First-principles data

YIrSi3 [I4mm] by HSE12s => calculated band-gap energy 0.00 eV
Ca4Sb2N [I4/mmm], (1 0 0) surface plane, film thickness 9.5 Å by r²SCAN => surface energy σ 0.81 J/m^2